The reaction F* + HfCp(NMe2)3 → NMe2* + Hf(C5H5)F(NMe2)2 (HfCp(NMe2)3 = (cyclopentadienyl)tris(dimethylamido)hafnium) on amorphous HfO2 with 6.7 F per nm² (1.19 nm² cell, gas at 10 Pa) was studied in transition-state theory on ωB97M-V//r2SCAN+rVV10 (remark: r2SCAN+rVV10 missed its lab check on sticking probabilities; one patch of a glass that a learned potential made; the saddle may be that of another motion; the slab has a lower form), where its Arrhenius activation energy of the surface reaction starting from the adsorbed state at 250 °C equals 1.15 eV, its log10 k_fwd (k_fwd in s⁻¹, adsorbed reactant) at 250 °C equals 4.0, its log10 of the backward rate constant (s⁻¹) at 250 °C equals 7.6 and its log10 of the reactive sticking coefficient at 250 °C equals 0.0. Within transition-state theory on r2SCAN+rVV10, the reaction C7H5O* + H2 → benzaldehyde + H* at a full inhibitor layer of benzaldehyde (bound by benzaldehyde → C7H5O* + ½ H2; 2.5 per nm²) on bare Ru(0001) (1.57 nm² cell, gas at 10 Pa) (remark: this method missed its lab check on layers' densities and losses; includes a rearrangement of the surface) is found to have an Arrhenius activation energy of the surface reaction starting from the adsorbed state at 250 °C of 0.03 eV, a log10 of the prefactor of the reaction from the adsorbed state in s⁻¹ at 250 °C of 12.7 and a log10 k_fwd (k_fwd in s⁻¹, adsorbed reactant) at 250 °C of 12.4.